{"formula": "Rh₂InSn₂", "sg": "P3̄m1", "xc": "DFT (r2SCAN)", "formation energy [eV/atom]": -0.5}
{"formula": "Ba₂ZnSb₂", "sg": "Ibam", "xc": "the study of doping limits (r²SCAN+rVV10, against HSE06's band edges)", "EC − EF at the n-type doping limit [eV]": 0.07, "E_pin(p-type) − E_VBM [eV]": -0.39}
{"formula": "(110)-oriented MgMo₂O₆ surface", "sg": "P4₂/mnm", "xc": "r²SCAN+rVV10", "specific surface energy [J/m2]": 0.8}
{"formula": "Sr₂Y₃O₃N₂", "sg": "I4/mmm", "xc": "r²SCAN+rVV10", "volume [Å³ per atom]": 15}
{"formula": "Zn₉Ge₈Ta₂O₃₀", "sg": "R3̄", "xc": "DFT (r2SCAN)", "magnetic moment per atom [Bohr magnetons per atom]": 0.0}
{"formula": "(010)-oriented Sr₄GeTe₂ surface", "sg": "Pbam", "xc": "r²SCAN+rVV10", "specific surface energy [J/m2]": 0.6}
{"formula": "V₂CH₂", "sg": "C2/m", "xc": "DFT (r2SCAN)", "volume [Å³ per atom]": 10}
{"formula": "Pt6Cu5As", "sg": "Immm", "case": "(100) surface", "xc": "DFT (r2SCAN)", "specific surface energy [J/m2]": 1.7}